## Hf2V3Rh [R-3m], Sc substituting for Hf, 1 in 8
PET-OMat-S (machine-learned potential) results
substitutional energy: 0.56 eV

## Ge3Ni2O8 [C2/m, #12], (100) face, t_film = 4.7 Å
r2SCAN+rVV10 results
largest on-site spin moment: 1.579 Bohr magnetons

## Fe3SiV2 [P6_3/mmc, #194]
DFT-LDA results
net spin moment: 0.69 μB/atom

## Bi3InSb2Te9, two-dimensional structure
HISS results
remark: doubtful
electron affinity (EA): 4.46 eV

## F5LiTl4 [I4/m, #87], substitutional oxygen impurity at the fluorine site (2-fold site), 1/15 substitution
r²SCAN results
remark: doubtful
M_tot per cell: 1 Bohr magnetons
largest on-site spin moment: 0.312 Bohr magnetons

## Rh5W [Amm2, #38], neutral vacancy on the rhodium sublattice (site 5 of 5), 36-atom simulation cell
GGA-PBEsol results
electronic density of states near the Fermi level (within about 0.4 eV): 1.056 states/eV per atom

## ordered Hf0.5Ti0.5Se1.75Te0.25, two-dimensional structure
vdW-DF3-opt2 results
work function Φ: 5.41 eV

## AsGaIn2Sb2 [I-4m2, #119]
r²SCAN results
cell length a: 4.422 Å
unit-cell edge length c: 18.94 Å